DFT results

Task: estimate the DFT-r2SCAN result for Pd<sub>2</sub>RbTe<sub>3</sub> [R-3m, rhombohedral].
Answer: D<sub>calc</sub> 5.93 g/cm^3, ΔE vs. competing phases -2 meV/atom and cohesion energy 3.26 eV per atom

Task: estimate the DFT-r2SCAN result for Cu<sub>4</sub>S<sub>3</sub>Te [P3m1, trigonal].
Answer: D<sub>calc</sub> 5.35 g/cm^3, ΔE vs. competing phases 34 meV/atom, cohesion energy 3.55 eV per atom and DOS at E<sub>F</sub> 0.30 per eV per atom